Task: estimate the MACE-MPA-0 (machine-learned potential) result for MnHf6AsP [P-6].
Answer: bulk modulus B0 140 GPa

Task: estimate the PBEsol result for ordered CuCoCl3I0.5Br0.5 [P1].
Answer: bulk modulus B0 7 GPa

Q: What does HSE06 give for BaCaO2 [P4/mmm]?
A: The bulk modulus B0 is 88 GPa.

Task: estimate the MACE-MPA-0 (machine-learned potential) result for FeLa2MgSeS5 [P1].
Answer: bulk modulus B0 59 GPa

Q: What does PET-OMat-S (machine-learned potential) give for Nb5Ta4Ti [P4/mmm]?
A: The bulk modulus B0 is 163 GPa.

Q: What does PET-MAD-S 1.6+D3(BJ) (machine-learned potential) give for La2SeF2Cl2 [R-3m]?
A: The bulk modulus B0 is 49 GPa.

Task: estimate the PET-OMat-S (machine-learned potential) result for CrAuTe2 [R-3m].
Answer: bulk modulus B0 49 GPa

Q: What does PBEsol give for Sc2Sr3O5Te [P4/mmm]?
A: The bulk modulus B0 is 89 GPa.

Q: What does PBEsol give for HgAgNb3 [Fmm2]?
A: The bulk modulus B0 is 154 GPa.

Q: What does PBEsol give for SnSi6C7 [R3]?
A: The bulk modulus B0 is 207 GPa.

Q: What does EAM (force field) give for AgCu6 [R-3]?
A: The bulk modulus B0 is 142 GPa.

Q: What does PET-OMat-S (machine-learned potential) give for RhIr2Fe [I-4m2]?
A: The bulk modulus B0 is 211 GPa.

Task: estimate the PET-OMat-S+D3(BJ) (machine-learned potential) result for ZrHf2S4Se2 [Cm].
Answer: bulk modulus B0 38 GPa

Q: What does EAM (force field) give for PtNiCo3Fe3 [C2/m]?
A: The bulk modulus B0 is 166 GPa.

Q: What does LDA give for RhLiK2H6 [Fm-3m]?
A: The bulk modulus B0 is 37 GPa.

Q: What does PBEsol give for Zr3Ir2RhAl3 [P-62m]?
A: The bulk modulus B0 is 172 GPa.

Task: estimate the PBEsol result for low quartz (SiO2).
Answer: bulk modulus B0 30 GPa
In the lab, it shows a bulk modulus of 38 GPa (quartz, 300 K).

Task: estimate the rVV10 result for Pb3GeSe4 [Pm].
Answer: bulk modulus B0 27 GPa

Task: estimate the MACE-MPA-0 (machine-learned potential) result for ordered Sc0.5Ga0.25Al0.25N [C2/m].
Answer: bulk modulus B0 213 GPa

Q: What does PBEsol give for Hf2TiO6 [P42/mnm]?
A: The bulk modulus B0 is 224 GPa.

Task: estimate the PBEsol result for Ga2HgPo4 [I-42m].
Answer: bulk modulus B0 33 GPa

Task: estimate the MACE-MPA-0+D3(BJ) (machine-learned potential) result for GaBiO3 [Pmc2_1].
Answer: bulk modulus B0 92 GPa

Task: estimate the r2SCAN result for ordered Pt2AgSe0.5S2.5 [Cm].
Answer: bulk modulus B0 68 GPa

Q: What does r2SCAN give for Pt8CuAg [P4/m]?
A: The bulk modulus B0 is 238 GPa.